Simulation summary

Within DFT-r2SCAN, a Ti dopant on a Lu site (site 1 of 2) in hexagonal LuGaO3 (space group P6_3cm) (on 1 of 6 sublattice sites) is found to have a net μ_spin per cell of 0.938 μB and a largest local spin magnetic moment μ_spin of 0.694 μB.
Within DFT-PBE, a Pb dopant on an Al site in cubic V3Al (space group Pm-3n) (on 1 of 8 sublattice sites) is found to have a net μ_spin per cell of 0.002 μB and a largest local spin magnetic moment μ_spin of 0.000 μB.
Within mBJ, a S dopant on a N site (site 1 of 2) in beta-trisilicon tetranitride (on 1 of 24 sublattice sites) is found to have a net μ_spin per cell of 1 μB and a largest local spin magnetic moment μ_spin of 0.027 μB.
Within SCAN, a S dopant on a Br site in tetragonal cesium tetrabromopalladate (space group P4/mmm) (on 1 of 16 sublattice sites) is found to have a net μ_spin per cell of 1 μB and a largest local spin magnetic moment μ_spin of 0.483 μB.